Relaxed structures from a DFT study of these cases:
- P on Si's site with added H near the interface of Si2N2O on Si(001)
- P on Si's site near the interface of Si2N2O on Si(001)

They can include metastable forms and reference structures, such as a clean host or a free molecule. Learned potentials proposed many of the starting structures, and made any amorphous part.

A periodic cell (H9N50O25PSi160), relaxed in r2SCAN:
245
Lattice="11.5491 0 0 0 11.5491 0 -0.0578 0.2343 28.0609" pbc="T T T"
O 7.36 7.463 0.107
N 11.32 0.238 0.174
N 3.497 3.333 0.36
Si 9.49 3.916 0.714
Si 6.535 11.483 0.672
Si 1.377 0.336 0.889
Si 5.097 3.698 0.918
Si 5.899 7.617 0.871
Si 1.367 7.764 0.91
Si 9.696 0.1 0.985
Si 10.48 7.805 0.986
Si 2.071 4.024 1.136
Si 1.897 9.808 2.031
Si 5.813 1.807 2.1
Si 9.623 5.869 2.074
Si 5.964 9.637 2.093
Si 9.524 2.064 2.245
Si 5.589 5.7 2.19
Si 9.757 9.671 2.244
Si 1.67 2.086 2.407
Si 1.921 5.977 2.363
Si 7.649 5.805 3.442
Si 3.898 9.751 3.366
Si 3.806 1.911 3.475
Si 7.624 1.984 3.584
Si 11.473 5.767 3.59
Si 7.788 9.609 3.563
Si 0.093 9.741 3.607
Si 11.358 2.036 3.735
Si 3.825 5.92 3.683
Si 3.832 3.873 4.857
Si 7.675 3.929 4.889
Si 7.686 7.694 4.905
Si 11.534 7.755 4.905
Si 3.864 7.888 4.899
Si 3.83 11.587 4.872
Si 7.701 11.573 4.9
Si 11.512 0.068 5.002
Si 11.477 3.94 5.04
Si 5.742 3.93 6.233
Si 5.758 11.599 6.241
Si 1.928 0.06 6.282
Si 1.93 3.885 6.259
Si 9.545 3.925 6.328
Si 9.61 7.734 6.288
Si 1.925 7.773 6.257
Si 5.766 7.788 6.278
Si 9.58 11.583 6.324
Si 1.925 1.986 7.636
Si 5.763 2.002 7.586
Si 1.941 5.816 7.599
Si 5.734 5.832 7.62
Si 1.9 9.683 7.638
Si 5.76 9.704 7.638
Si 9.585 1.985 7.652
Si 9.592 5.824 7.685
Si 9.583 9.661 7.67
Si -0.014 1.987 8.982
Si 3.853 2.011 8.973
Si 7.656 2 8.989
Si 0.02 5.785 8.977
Si 3.825 5.81 8.998
Si 7.647 5.822 9.01
Si -0.012 9.672 9.008
Si 3.832 9.691 8.997
Si 7.655 9.687 9.02
Si 3.842 0.105 10.331
Si 7.655 0.09 10.343
Si 0.01 7.706 10.315
Si 3.83 7.74 10.325
Si 7.651 7.745 10.348
Si -0.014 11.629 10.345
Si 0.001 3.878 10.392
Si 3.823 3.893 10.394
Si 7.666 3.892 10.394
Si 9.619 7.706 11.63
Si 1.931 0.128 11.699
Si 9.612 3.891 11.746
Si 1.923 7.746 11.686
Si 5.73 7.704 11.697
Si 5.74 11.622 11.719
Si 9.588 11.613 11.661
Si 1.915 3.892 11.807
Si 5.733 3.885 11.773
Si 9.62 9.646 12.918
Si 1.904 9.725 12.952
Si 5.713 9.653 12.977
Si 9.62 1.933 13.08
Si 5.76 5.805 13.121
Si 9.601 5.846 13.071
Si 1.929 5.862 13.112
Si 1.887 1.967 13.231
Si 5.769 1.962 13.169
Si 7.683 9.522 14.202
Si 3.788 9.674 14.317
Si -0.018 9.824 14.254
Si -0.027 6.011 14.412
Si 7.745 1.922 14.519
Si 3.855 5.809 14.503
Si 7.694 5.771 14.476
P 3.875 1.914 14.572
Si 11.436 1.984 14.61
Si 7.681 11.355 15.582
Si 11.455 4.114 15.743
Si 0.011 8.034 15.672
Si 7.629 7.742 15.75
Si 3.755 7.811 15.751
Si 3.913 3.876 15.927
Si 7.861 3.878 15.904
Si 3.81 11.437 15.883
Si 11.429 11.486 15.926
H 1.83 2.025 16.468
Si 1.799 3.473 16.881
Si 9.593 8.216 16.923
Si 5.869 10.697 16.882
Si 5.658 8.168 17.044
Si 1.844 7.936 17.149
Si 5.943 3.617 17.21
Si 9.374 11.114 17.174
Si 9.767 4.413 17.348
Si 1.817 11.168 17.288
O 9.291 1.003 18.007
N 1.953 9.548 17.986
N 1.62 6.557 18.054
N 9.105 9.59 18.051
N 6.095 2.173 18.262
H 10.106 3.316 18.278
O 5.339 7.268 18.416
O 1.472 3.399 18.49
Si 9.811 6.593 18.509
N 6.283 4.676 18.593
Si 6.166 0.478 18.733
N 1.928 0.647 18.671
N 8.268 7.157 19.081
Si 5.498 5.977 19.41
Si 8.855 1.465 19.491
Si 1.72 2.167 19.505
Si 6.633 3.261 19.505
Si 8.306 8.848 19.485
Si 1.117 6.601 19.638
N 4.864 11.2 19.599
Si 3.328 0.335 19.75
N 10.978 7.013 19.749
Si 1.672 9.476 19.697
N 7.507 0.478 19.879
H 7.917 6.678 19.906
O 6.817 9.388 19.924
N 3.378 2.04 20.019
N 8.237 3.026 19.963
N 4.12 5.141 20.005
O 0.076 9.647 19.996
N 2.1 7.956 20.399
O 10.128 1.189 20.454
Si 4.112 3.429 20.682
Si 10.851 8.412 20.743
N 2.531 10.637 20.651
O 5.71 3.124 20.844
N 1.343 5.333 20.752
O 6.278 6.477 20.815
Si 5.514 10.002 20.753
N 0.803 2.501 20.984
N 9.227 8.814 20.952
Si 2.988 5.503 21.224
N 4.731 8.59 21.441
Si 7.49 0.342 21.597
Si 10.835 2.087 21.615
Si 8.42 3.279 21.684
O 10.029 3.513 21.799
Si 1.332 3.95 21.778
Si 3.07 8.15 21.835
N 3.049 3.908 21.883
N 6.019 11.143 21.988
H 7.672 4.449 22.12
Si 5.909 7.448 22.098
O -0.019 8.272 22.219
Si 2.425 10.784 22.32
N 8.706 10.989 22.354
N 8.031 1.781 22.49
N 3.047 6.591 22.525
Si 8.679 9.303 22.492
O 3.605 0.208 22.749
N 7.163 8.482 22.744
O 1.065 11.417 22.874
N 2.629 9.276 23.041
Si 5.133 0.334 23.224
N 10.741 1.434 23.231
Si 9.126 0.728 23.42
N 5.171 2.047 23.39
H 6.048 2.549 23.43
N 0.802 4.284 23.439
N 5.381 6.385 23.458
H 6.759 8.835 23.613
Si 11.098 8.108 23.769
Si 0.805 1.095 23.901
O 7.945 6.072 23.861
N 10.536 6.524 23.94
N 9.715 9.137 23.938
N 2.192 2.134 23.966
Si 3.77 5.979 23.985
Si 3.868 2.614 24.3
N 3.494 4.322 24.45
Si 11.317 5.124 24.427
Si 6.524 5.973 24.607
Si 1.885 3.689 24.664
Si 2.206 9.383 24.684
Si 9.209 5.964 24.817
N 5.41 11.36 24.819
N 0.875 8.249 24.876
N 8.506 11.582 24.916
N 9.87 4.372 25.015
H 1.804 10.723 24.993
H 5.228 10.412 25.122
O 6.549 4.473 25.223
Si 9.186 10.048 25.296
N 3.207 6.799 25.407
O 0.557 0.73 25.465
O 6.429 7.116 25.774
O 3.462 9.311 25.785
N 0.66 5.554 25.883
Si 1.51 6.998 25.88
N 4.118 2.077 25.97
Si 5.407 0.975 26.074
O 8.057 9.208 26.131
N 6.849 1.963 26.157
O 8.915 6.703 26.237
N 9.781 1.754 26.332
N 1.625 3.255 26.335
O 10.396 10.505 26.296
Si 8.246 0.994 26.375
Si 9.754 3.451 26.441
Si 10.965 0.491 26.549
Si 6.867 3.632 26.598
Si 7.692 7.712 26.605
Si 3.556 7.938 26.662
Si 2.932 2.439 27.14
Si 0.79 4.434 27.256
N 8.362 3.898 27.364
N 1.996 7.663 27.405
O 5.438 11.654 27.463
O 5.774 4.249 27.578
H 10.024 8.182 27.635
N 10.782 3.993 27.695
O 4.719 8 27.747
O 2.397 1.019 27.785
N 8.135 0.291 28.009

A periodic cell (H9N50O25PSi160), relaxed in r2SCAN:
245
Lattice="11.5491 0 0 0 11.5491 0 -0.0578 0.2343 28.0609" pbc="T T T"
O 7.357 7.468 0.108
N 11.319 0.231 0.175
N 3.493 3.336 0.36
Si 9.486 3.91 0.714
Si 6.53 11.482 0.673
Si 1.373 0.334 0.898
Si 5.093 3.699 0.917
Si 5.889 7.628 0.863
Si 1.358 7.767 0.905
Si 9.693 0.097 0.987
Si 10.47 7.807 0.987
Si 2.065 4.023 1.14
Si 1.885 9.807 2.039
Si 5.802 1.809 2.1
Si 9.609 5.87 2.072
Si 5.949 9.643 2.091
Si 9.513 2.063 2.248
Si 5.57 5.708 2.178
Si 9.744 9.672 2.248
Si 1.659 2.089 2.413
Si 1.906 5.981 2.365
Si 7.626 5.812 3.432
Si 3.886 9.757 3.372
Si 3.795 1.918 3.48
Si 7.609 1.991 3.584
Si 11.455 5.776 3.595
Si 7.768 9.62 3.56
Si 0.076 9.746 3.615
Si 11.344 2.044 3.74
Si 3.813 5.928 3.684
Si 3.811 0.045 4.878
Si 3.816 3.882 4.863
Si 7.648 3.94 4.886
Si 7.651 7.702 4.891
Si 11.508 7.765 4.916
Si 3.849 7.896 4.906
Si 7.675 11.582 4.9
Si 11.489 0.076 5.009
Si 11.453 3.95 5.046
Si 5.723 3.94 6.244
Si 1.907 0.071 6.286
Si 5.737 0.062 6.25
Si 1.909 3.897 6.262
Si 9.512 3.94 6.328
Si 9.559 7.749 6.276
Si 1.907 7.785 6.26
Si 5.749 7.803 6.293
Si 9.549 11.597 6.325
Si 1.898 1.998 7.639
Si 5.737 2.012 7.603
Si 1.92 5.83 7.602
Si 5.712 5.844 7.633
Si 1.877 9.696 7.643
Si 9.542 1.999 7.653
Si 9.54 5.849 7.674
Si 5.739 9.725 7.657
Si 9.526 9.669 7.662
Si 11.519 5.825 8.941
Si 3.822 2.025 8.984
Si 7.625 2.01 9.018
Si 11.494 2.004 8.967
Si 3.803 5.821 9.011
Si 7.616 5.83 9.038
Si 3.808 9.715 9.013
Si 11.484 9.668 8.971
Si 7.623 9.729 9.062
Si 11.48 3.93 10.332
Si -0.015 7.727 10.309
Si 3.809 7.758 10.331
Si 11.457 11.613 10.287
Si 3.801 0.129 10.356
Si 7.614 0.133 10.424
Si 3.785 3.904 10.41
Si 7.615 3.893 10.436
Si 7.624 7.767 10.361
Si 1.821 0.127 11.621
Si 9.6 7.73 11.631
Si 9.59 0.105 11.712
Si 1.814 3.945 11.727
Si 5.703 7.726 11.712
Si 1.901 7.771 11.69
Si 5.673 0.139 11.802
Si 5.678 3.874 11.831
Si 9.591 3.898 11.751
Si 9.619 9.659 12.939
Si 1.895 9.765 12.942
Si 1.707 1.998 13.042
Si 5.696 9.677 12.992
Si 5.737 5.823 13.128
Si 1.896 5.873 13.097
Si 9.565 5.86 13.053
Si 9.688 1.982 13.159
Si 5.781 2.007 13.327
H 3.023 1.966 13.728
Si 7.673 9.543 14.21
Si -0.004 9.833 14.273
Si 3.774 9.756 14.332
Si 11.482 5.997 14.388
Si 7.805 1.938 14.533
Si 3.827 5.817 14.499
Si 7.68 5.766 14.473
Si -0.018 2.046 14.678
P 4.631 2.023 15.37
Si 7.691 11.365 15.602
Si 7.61 7.741 15.728
Si 3.781 7.836 15.721
Si -0.017 8.006 15.663
Si 0.007 4.19 15.842
Si 7.84 3.883 15.911
Si 11.466 11.504 15.932
Si 3.899 11.45 15.975
Si 3.859 4.1 16.168
Si 9.565 8.22 16.91
Si 5.912 10.648 16.945
Si 1.86 7.885 17.079
Si 5.674 8.157 17.07
Si 5.919 3.616 17.229
Si 9.396 11.12 17.177
Si 9.748 4.42 17.322
Si 1.789 4.659 17.329
Si 1.852 11.138 17.261
O 9.313 1.003 18.02
N 1.689 6.32 18.027
N 1.924 9.471 17.974
N 9.12 9.59 18.057
N 6.114 2.184 18.317
H 10.083 3.349 18.283
O 5.336 7.239 18.425
O 1.502 3.516 18.493
Si 9.784 6.582 18.467
N 1.946 0.677 18.611
N 6.362 4.679 18.643
Si 6.188 0.491 18.754
N 8.275 7.158 19.093
Si 1.747 2.221 19.427
Si 5.538 5.954 19.422
Si 8.878 1.45 19.508
Si 6.675 3.268 19.537
Si 8.314 8.851 19.485
N 4.876 11.215 19.62
Si 3.336 0.353 19.719
Si 1.128 6.565 19.686
N 11.031 7.048 19.651
Si 1.668 9.467 19.681
N 7.532 0.462 19.897
H 7.925 6.674 19.915
O 6.828 9.381 19.939
N 3.394 2.061 19.968
N 8.275 3.005 19.995
N 4.132 5.13 19.998
O 0.088 9.659 20.022
N 2.119 7.921 20.336
O 10.155 1.159 20.463
N 2.527 10.639 20.605
Si 4.145 3.415 20.675
Si 10.858 8.407 20.724
N 1.358 5.317 20.779
O 6.288 6.475 20.835
Si 5.528 10.01 20.76
N 0.828 2.494 20.945
O 5.735 3.126 20.877
N 9.24 8.791 20.95
Si 3.019 5.473 21.24
N 4.739 8.59 21.438
Si 7.514 0.334 21.611
Si 10.871 2.064 21.607
Si 8.459 3.262 21.706
O 10.071 3.492 21.809
Si 1.357 3.909 21.789
Si 3.087 8.132 21.808
N 3.074 3.882 21.882
N 6.045 11.132 22.002
H 7.72 4.438 22.143
Si 5.92 7.449 22.11
O -0.011 8.202 22.19
Si 2.429 10.782 22.279
N 8.735 10.976 22.353
N 8.055 1.769 22.511
N 3.062 6.584 22.516
Si 8.695 9.292 22.491
O 3.623 11.735 22.71
N 7.176 8.478 22.752
O 1.083 11.424 22.849
N 2.601 9.262 22.987
Si 5.14 0.323 23.223
N 10.768 1.421 23.232
Si 9.153 0.714 23.425
N 5.179 2.033 23.397
H 6.057 2.534 23.424
N 0.818 4.265 23.439
N 5.386 6.387 23.468
H 6.788 8.824 23.631
Si 11.105 8.072 23.749
Si 0.824 1.08 23.904
O 7.948 6.06 23.868
N 10.535 6.495 23.933
N 9.739 9.119 23.926
N 2.209 2.122 23.966
Si 3.779 5.975 23.992
Si 3.882 2.608 24.308
N 3.501 4.315 24.448
Si 11.32 5.099 24.423
Si 6.528 5.961 24.615
Si 2.199 9.361 24.642
Si 1.896 3.676 24.672
Si 9.213 5.941 24.823
N 0.884 8.218 24.847
N 5.396 11.348 24.82
N 8.521 11.558 24.914
N 9.875 4.349 25.013
H 1.788 10.697 24.952
H 5.204 10.402 25.125
O 6.548 4.457 25.22
Si 9.208 10.028 25.291
N 3.209 6.785 25.411
O 0.573 0.712 25.468
O 3.459 9.298 25.738
O 6.437 7.099 25.785
N 0.664 5.538 25.878
Si 1.512 6.984 25.877
N 4.124 2.074 25.978
Si 5.409 0.966 26.074
N 6.855 1.945 26.147
O 8.078 9.184 26.117
O 8.922 6.68 26.243
N 9.788 1.735 26.325
N 1.627 3.242 26.337
O 10.416 10.486 26.291
Si 8.251 0.975 26.372
Si 9.757 3.43 26.442
Si 10.975 0.476 26.549
Si 6.868 3.614 26.596
Si 7.703 7.696 26.61
Si 3.551 7.945 26.65
Si 2.934 2.433 27.148
Si 0.789 4.422 27.258
N 8.363 3.88 27.359
N 1.99 7.673 27.393
O 5.437 11.646 27.461
O 5.775 4.231 27.574
H 10.012 8.188 27.636
N 10.78 3.981 27.695
O 4.719 8.027 27.728
O 2.4 1.014 27.795
N 8.133 0.283 28.008

A periodic cell (H9N50O25PSi160, charge +1, net moment 1 μB), relaxed in r2SCAN:
245
Lattice="11.5491 0 0 0 11.5491 0 -0.0578 0.2343 28.0609" pbc="T T T"
O 7.36 7.471 0.111
N 11.32 0.233 0.175
N 3.494 3.334 0.363
Si 9.486 3.911 0.712
Si 6.534 11.481 0.672
Si 1.375 0.334 0.897
Si 5.096 3.7 0.916
Si 5.893 7.629 0.865
Si 1.359 7.768 0.907
Si 9.695 0.098 0.986
Si 10.471 7.808 0.987
Si 2.068 4.024 1.141
Si 1.888 9.807 2.039
Si 5.806 1.809 2.098
Si 9.612 5.871 2.071
Si 5.953 9.644 2.092
Si 9.516 2.064 2.246
Si 5.575 5.708 2.179
Si 9.748 9.672 2.248
Si 1.662 2.088 2.412
Si 1.91 5.982 2.365
Si 7.631 5.811 3.433
Si 3.889 9.757 3.37
Si 3.799 1.917 3.477
Si 7.612 1.99 3.583
Si 11.459 5.776 3.593
Si 7.773 9.619 3.56
Si 0.08 9.745 3.614
Si 11.347 2.043 3.738
Si 3.817 5.928 3.683
Si 3.816 0.045 4.875
Si 3.821 3.88 4.859
Si 7.654 3.938 4.885
Si 7.657 7.702 4.893
Si 11.514 7.764 4.914
Si 3.853 7.896 4.904
Si 7.682 11.581 4.899
Si 11.495 0.075 5.005
Si 11.459 3.948 5.043
Si 5.742 0.061 6.246
Si 5.728 3.939 6.24
Si 1.912 0.07 6.282
Si 1.914 3.896 6.258
Si 9.52 3.938 6.325
Si 9.568 7.747 6.276
Si 1.912 7.784 6.259
Si 5.752 7.802 6.29
Si 9.557 11.595 6.322
Si 1.903 1.997 7.635
Si 5.745 2.01 7.597
Si 1.924 5.828 7.598
Si 5.716 5.842 7.628
Si 1.882 9.697 7.641
Si 9.552 1.996 7.65
Si 9.549 5.845 7.672
Si 5.744 9.724 7.653
Si 9.537 9.669 7.662
Si 11.527 5.823 8.942
Si 3.829 2.024 8.976
Si 7.632 2.007 9.01
Si 11.504 2.001 8.967
Si 3.806 5.82 9.006
Si 7.621 5.83 9.029
Si 3.813 9.713 9.009
Si 11.494 9.669 8.976
Si 7.63 9.723 9.053
Si 3.812 0.131 10.348
Si 11.484 3.924 10.335
Si -0.007 7.723 10.31
Si 3.815 7.756 10.327
Si 11.467 11.617 10.296
Si 7.628 0.127 10.411
Si 3.792 3.9 10.402
Si 7.627 3.893 10.421
Si 7.633 7.764 10.353
Si 1.844 0.114 11.633
Si 9.606 7.729 11.626
Si 9.592 0.099 11.715
Si 1.828 3.951 11.732
Si 5.712 7.723 11.701
Si 1.91 7.765 11.689
Si 5.686 0.119 11.786
Si 5.689 3.886 11.813
Si 9.59 3.902 11.751
Si 9.625 9.653 12.94
Si 1.59 2 13.013
Si 5.706 9.666 12.988
Si 1.896 9.751 12.952
Si 5.752 5.824 13.121
Si 1.903 5.873 13.107
Si 9.572 5.864 13.051
Si 9.65 1.984 13.154
Si 5.795 2.003 13.286
H 2.926 1.983 13.958
Si 7.678 9.537 14.208
Si 3.784 9.72 14.324
Si -0.003 9.827 14.278
Si 11.486 6.001 14.388
Si 3.848 5.803 14.493
Si 7.686 5.776 14.472
Si 7.779 1.936 14.559
Si 11.476 2.045 14.7
P 4.212 1.982 15.042
Si 7.698 11.356 15.602
Si 7.614 7.745 15.737
Si 3.785 7.817 15.734
Si -0.017 8.003 15.671
Si 0.011 4.199 15.843
Si 7.86 3.897 15.913
Si 11.456 11.494 15.938
Si 3.883 11.403 15.981
Si 3.889 4.062 16.157
Si 9.568 8.219 16.92
Si 5.923 10.666 16.945
Si 1.858 7.877 17.085
Si 5.674 8.162 17.077
Si 9.394 11.118 17.188
Si 5.965 3.675 17.264
Si 9.764 4.421 17.339
Si 1.791 4.649 17.342
Si 1.834 11.13 17.276
O 9.307 1.006 18.016
N 1.697 6.308 18.029
N 1.922 9.464 17.976
N 9.118 9.588 18.061
N 6.119 2.198 18.285
H 10.1 3.339 18.286
O 5.335 7.248 18.433
O 1.496 3.506 18.491
Si 9.787 6.584 18.48
N 1.942 0.675 18.612
N 6.358 4.697 18.657
Si 6.185 0.502 18.756
N 8.275 7.155 19.099
Si 1.741 2.216 19.437
Si 5.531 5.973 19.447
Si 8.88 1.456 19.508
Si 6.676 3.263 19.54
Si 8.314 8.849 19.495
N 4.875 11.219 19.613
Si 3.334 0.351 19.724
Si 1.132 6.561 19.696
N 11.037 7.048 19.652
Si 1.668 9.462 19.688
N 7.526 0.478 19.894
H 7.931 6.675 19.927
O 6.828 9.388 19.932
N 3.392 2.061 19.961
N 8.276 3.015 19.988
N 4.133 5.132 20.004
O 0.087 9.655 20.018
N 2.123 7.918 20.337
O 10.157 1.162 20.456
N 2.527 10.637 20.605
Si 4.14 3.411 20.679
Si 10.86 8.408 20.731
N 1.36 5.31 20.782
O 6.293 6.482 20.846
Si 5.529 10.012 20.763
N 0.828 2.491 20.948
O 5.731 3.115 20.865
N 9.24 8.789 20.955
Si 3.019 5.472 21.25
N 4.741 8.591 21.437
Si 7.513 0.339 21.613
Si 10.869 2.063 21.609
Si 8.461 3.268 21.708
O 10.073 3.495 21.801
Si 1.356 3.905 21.799
Si 3.089 8.133 21.815
N 3.074 3.879 21.884
N 6.043 11.139 21.997
H 7.718 4.444 22.138
Si 5.92 7.456 22.125
O -0.006 8.205 22.192
Si 2.429 10.784 22.283
N 8.736 10.98 22.347
N 8.058 1.773 22.506
N 3.063 6.584 22.52
Si 8.697 9.297 22.497
O 3.623 0.196 22.694
N 7.174 8.49 22.756
O 1.083 11.427 22.846
N 2.606 9.266 22.991
Si 5.136 0.33 23.222
N 10.767 1.422 23.231
Si 9.154 0.715 23.427
N 5.177 2.041 23.392
H 6.058 2.534 23.449
N 0.816 4.264 23.439
N 5.386 6.391 23.474
H 6.787 8.841 23.634
Si 11.107 8.076 23.753
Si 0.825 1.082 23.906
O 7.948 6.065 23.867
N 10.536 6.499 23.932
N 9.743 9.124 23.926
N 2.208 2.125 23.966
Si 3.78 5.977 24.001
Si 3.881 2.61 24.312
N 3.5 4.318 24.45
Si 11.32 5.102 24.423
Si 6.53 5.963 24.619
Si 2.202 9.364 24.648
Si 1.894 3.679 24.678
Si 9.213 5.944 24.822
N 0.887 8.221 24.849
N 5.392 11.351 24.816
H 1.793 10.703 24.949
N 8.52 11.56 24.912
N 9.874 4.351 25.01
H 5.205 10.404 25.119
O 6.549 4.457 25.218
Si 9.209 10.03 25.293
N 3.211 6.789 25.414
O 0.574 0.712 25.467
O 3.461 9.302 25.743
O 6.437 7.099 25.789
N 0.671 5.535 25.874
Si 1.514 6.985 25.88
N 4.125 2.075 25.979
Si 5.409 0.965 26.075
N 6.855 1.946 26.145
O 8.078 9.185 26.114
O 8.924 6.682 26.243
N 9.789 1.737 26.322
N 1.627 3.24 26.341
O 10.416 10.489 26.292
Si 8.252 0.977 26.372
Si 9.757 3.432 26.441
Si 10.976 0.478 26.55
Si 6.868 3.615 26.595
Si 7.705 7.698 26.612
Si 3.553 7.948 26.655
Si 2.936 2.432 27.151
Si 0.79 4.422 27.259
N 8.363 3.881 27.358
N 1.99 7.674 27.396
O 5.44 11.643 27.46
O 5.774 4.233 27.573
H 10.014 8.189 27.636
N 10.78 3.984 27.693
O 4.72 8.028 27.733
O 2.403 1.012 27.796
N 8.135 0.284 28.007

A periodic cell (H9N50O25PSi160, charge +1, net moment 1 μB), relaxed in r2SCAN:
245
Lattice="11.5491 0 0 0 11.5491 0 -0.0578 0.2343 28.0609" pbc="T T T"
O 7.357 7.467 0.108
N 11.325 0.232 0.173
N 3.501 3.332 0.361
Si 9.49 3.913 0.717
Si 6.539 11.482 0.674
Si 1.382 0.333 0.892
Si 5.102 3.7 0.92
Si 5.894 7.626 0.868
Si 1.366 7.767 0.908
Si 9.7 0.099 0.986
Si 10.479 7.808 0.988
Si 2.076 4.024 1.14
Si 1.902 9.809 2.033
Si 5.818 1.81 2.102
Si 9.624 5.871 2.075
Si 5.966 9.641 2.098
Si 9.527 2.065 2.248
Si 5.588 5.707 2.188
Si 9.76 9.674 2.248
Si 1.674 2.087 2.409
Si 1.925 5.981 2.362
Si 7.65 5.815 3.444
Si 3.901 9.758 3.371
Si 3.81 1.918 3.478
Si 7.627 1.99 3.587
Si 11.477 5.774 3.59
Si 7.792 9.617 3.567
Si 0.098 9.749 3.608
Si 11.362 2.043 3.736
Si 3.828 5.928 3.687
Si 3.833 0.046 4.876
Si 3.837 3.88 4.862
Si 7.678 3.938 4.891
Si 7.692 7.704 4.911
Si -0.006 7.765 4.903
Si 3.87 7.899 4.906
Si 7.705 11.582 4.904
Si 11.518 0.076 5.003
Si 11.482 3.948 5.041
Si 5.762 0.062 6.245
Si 5.748 3.94 6.239
Si 1.931 0.073 6.286
Si 1.933 3.896 6.263
Si 9.55 3.937 6.329
Si 1.929 7.787 6.263
Si 5.772 7.805 6.287
Si 9.623 7.751 6.287
Si 9.587 11.597 6.326
Si 1.928 1.998 7.641
Si 5.768 2.011 7.594
Si 1.946 5.829 7.601
Si 5.741 5.846 7.623
Si 1.905 9.7 7.645
Si 5.768 9.725 7.65
Si 9.594 1.997 7.657
Si 9.607 5.842 7.679
Si 9.598 9.677 7.673
Si -0.008 2.003 8.993
Si 3.855 2.026 8.978
Si 7.664 2.01 8.995
Si 0.027 5.801 8.982
Si 3.829 5.825 9.001
Si 7.663 5.85 8.998
Si -0.003 9.698 9.022
Si 3.834 9.714 9.007
Si 7.672 9.71 9.024
Si 3.852 0.129 10.346
Si 0.011 7.726 10.317
Si 3.832 7.757 10.323
Si 7.654 7.767 10.344
Si 0.002 0.107 10.373
Si 7.689 0.105 10.362
Si 0.01 3.894 10.403
Si 3.832 3.908 10.396
Si 7.687 3.92 10.37
Si 9.619 7.731 11.628
Si 5.757 0.101 11.722
Si 9.616 0.1 11.714
Si 1.949 0.163 11.735
Si 5.759 3.908 11.746
Si 9.613 3.906 11.748
Si 5.73 7.725 11.694
Si 1.925 7.766 11.684
Si 1.926 3.916 11.82
Si 9.628 9.655 12.94
Si 1.902 9.74 12.957
Si 5.716 9.675 12.972
Si 5.847 2.004 13.104
Si 9.62 1.986 13.141
Si 5.761 5.818 13.104
Si 1.913 5.888 13.115
Si 9.575 5.865 13.053
Si 1.809 2.011 13.266
Si 7.676 9.54 14.204
Si 3.785 9.702 14.313
Si -0.005 9.828 14.28
Si 11.486 5.997 14.39
Si 7.723 1.941 14.528
Si 3.854 5.814 14.483
Si 7.68 5.782 14.469
Si 11.432 2.048 14.68
P 3.249 1.995 15.174
Si 7.665 11.37 15.584
Si 3.771 7.813 15.737
Si 7.602 7.752 15.737
Si -0.031 8 15.668
Si -0.014 4.194 15.848
Si 7.827 3.893 15.9
Si 11.418 11.5 15.934
H 2.105 1.956 16.038
Si 3.789 11.356 15.98
Si 3.812 4.096 16.147
Si 9.554 8.223 16.92
Si 5.882 10.695 16.917
Si 1.831 7.869 17.094
Si 5.652 8.174 17.07
Si 5.923 3.659 17.238
Si 9.356 11.124 17.179
Si 9.733 4.421 17.336
Si 1.785 11.087 17.293
Si 1.769 4.67 17.356
O 9.278 1.013 18.006
N 1.661 6.317 18.045
N 1.87 9.438 17.998
N 9.093 9.594 18.056
N 6.086 2.193 18.269
H 10.08 3.342 18.284
O 5.312 7.261 18.429
O 1.484 3.502 18.489
Si 9.764 6.586 18.481
N 1.915 0.66 18.611
N 6.307 4.694 18.626
Si 6.156 0.498 18.749
N 8.249 7.158 19.093
Si 1.716 2.209 19.433
Si 5.497 5.976 19.433
Si 8.85 1.462 19.497
Si 6.643 3.266 19.518
Si 8.29 8.852 19.49
N 4.85 11.213 19.608
Si 3.308 0.343 19.721
Si 1.1 6.563 19.71
N 11.006 7.048 19.664
Si 1.638 9.453 19.709
N 7.499 0.481 19.885
H 7.901 6.679 19.919
O 6.804 9.389 19.924
N 3.367 2.054 19.955
N 8.242 3.022 19.974
N 4.101 5.135 19.995
O 0.059 9.659 20.039
O 10.127 1.168 20.445
N 2.096 7.912 20.355
N 2.508 10.631 20.611
Si 4.112 3.41 20.667
Si 10.831 8.407 20.741
O 5.705 3.12 20.848
N 1.333 5.308 20.788
O 6.267 6.474 20.834
Si 5.506 10.008 20.759
N 0.804 2.487 20.944
N 9.211 8.788 20.955
Si 2.994 5.47 21.249
N 4.722 8.585 21.434
Si 7.492 0.337 21.605
Si 10.843 2.064 21.601
Si 8.432 3.269 21.696
O 10.045 3.496 21.789
Si 1.335 3.898 21.798
Si 3.072 8.128 21.823
N 3.053 3.874 21.878
N 6.023 11.135 21.991
H 7.689 4.443 22.132
Si 5.903 7.448 22.117
O -0.029 8.205 22.198
Si 2.415 10.779 22.289
N 8.713 10.979 22.345
N 8.037 1.772 22.495
N 3.049 6.577 22.524
Si 8.674 9.296 22.5
O 3.608 0.19 22.704
N 7.155 8.483 22.754
O 1.066 11.421 22.849
N 2.593 9.261 22.998
Si 5.124 0.327 23.221
N 10.748 1.423 23.222
Si 9.134 0.717 23.421
N 5.164 2.038 23.382
H 6.045 2.531 23.442
N 0.8 4.257 23.441
N 5.376 6.383 23.469
H 6.767 8.821 23.637
Si 11.093 8.078 23.761
Si 0.809 1.083 23.899
O 7.941 6.065 23.864
N 10.529 6.5 23.938
N 9.724 9.125 23.927
N 2.195 2.123 23.962
Si 3.771 5.971 24.001
Si 3.87 2.606 24.307
N 3.489 4.313 24.445
Si 11.311 5.102 24.427
Si 6.523 5.964 24.616
Si 1.884 3.676 24.678
Si 2.194 9.364 24.656
Si 9.204 5.943 24.823
N 5.392 11.353 24.815
N 0.876 8.223 24.855
N 8.512 11.566 24.912
N 9.866 4.352 25.014
H 1.789 10.705 24.954
H 5.213 10.405 25.119
O 6.547 4.461 25.222
Si 9.197 10.035 25.294
N 3.206 6.788 25.412
O 0.563 0.712 25.46
O 3.456 9.3 25.748
O 6.429 7.107 25.781
N 0.67 5.531 25.873
Si 1.51 6.984 25.88
N 4.123 2.074 25.973
Si 5.409 0.967 26.075
N 6.854 1.95 26.147
O 8.067 9.191 26.118
O 8.914 6.685 26.241
N 9.787 1.739 26.325
N 1.627 3.237 26.342
O 10.407 10.491 26.291
Si 8.25 0.981 26.374
Si 9.755 3.434 26.445
Si 10.972 0.479 26.549
Si 6.868 3.619 26.599
Si 7.695 7.701 26.609
Si 3.551 7.944 26.657
Si 2.939 2.431 27.149
Si 0.792 4.42 27.261
N 8.363 3.882 27.365
N 1.989 7.67 27.396
O 5.444 11.646 27.462
O 5.776 4.241 27.576
H 10.021 8.183 27.637
N 10.782 3.985 27.695
O 4.716 8.021 27.738
O 2.408 1.01 27.79
N 8.139 0.286 28.009
